First-principles data

According to PBEsol, rhombohedral Ba6Zn5O15 (space group R32) (remark: doubtful: a missing or small moment may come from starting with too little spin, or none) has a density of states within about 0.4 eV of the Fermi level of 1.059 states/eV per atom.
At the r2SCAN level, rhombohedral Y2Al3BN6 (space group R3) (remark: doubtful) shows a hole mass (harmonic mean over directions) of 1.029 m_e.
According to HSE06+BSE, rhombohedral NaLaHf2O6 (space group R3) (remark: doubtful) has a binding energy of the lowest direct exciton of 0.784 eV, an energy of the lowest bright exciton of 5.101 eV and a refractive index at 589 nm with excitons of 2.071.
According to PBEsol, trigonal CsCaSbCl6 (space group P312) has a volume of 35 Å³/atom.
According to r2SCAN, monoclinic YScN2 (space group C2/m) has a shortest distance from Y to its first shell of neighbours of 2.347 Å and a longest distance from Y to its first shell of neighbours of 2.429 Å.
At the HSE06@PBE level, monoclinic HfCl4 (space group P2/c) (biaxially strained by -1% in the (001) plane) shows a calculated band gap of 5.4 eV.
At the r2SCAN level, a sheet of InTe shows a mean distance to the nearest neighbour of 2.824 Å, a height between the outermost atoms of 5.544 Å, a lattice constant a of 4.335 Å and a mean distance from the Te site to its 3 nearest neighbours of 2.856 Å.
According to r2SCAN, monoclinic CsCdInP2 (space group C2/m) has a formation energy of -0.4 eV/atom.
According to PBEsol+DMFT, monoclinic Sc3CoRh2Pt6 (space group C2/m) (biaxially strained by -3.6% in the (001) plane) has a largest lasting moment of a d shell in the paramagnet of 1.379 μB, a largest instantaneous moment of a d shell of 1.774 μB and a mass enhancement of the quasiparticles of 1.968.
According to rVV10, FeNb2S6 (space group Cm) (remark: doubtful) has a mean electron effective mass of 0.54 m_e.
According to SCAN, tetragonal Y2VAsO8 (space group I-4) has a formation energy of -3.0 eV/atom.
At the LDA level, orthorhombic NbV2CrN4 (space group Cmmm) shows a calculated band gap of 0.0 eV.
According to SOGGA, monoclinic ScNb2O6 (space group P2_1) (+2% uniaxial strain parallel to [100]) has a density of states within about 0.4 eV of the Fermi level of 0.405 states/eV per atom.
At the HSE12 level, tetragonal YFeCd5 (space group P4/mmm) (remark: not the ground state; doubtful: the run may have ended in a false, metastable or unconverged electronic or spin state) shows a density of states within about 0.4 eV of the Fermi level of 0.446 states/eV per atom and a largest spin moment on one atom of 3.467 μB.
At the PBEsol level, rhombohedral Mg2Cd5Se2Te5 (space group R3m) shows a formation energy of -0.6 eV/atom.
According to TM, monoclinic C2N4O4Te3 (space group C2/c) (+1.2% uniaxial strain parallel to [010]) has a calculated band gap of 0.8 eV.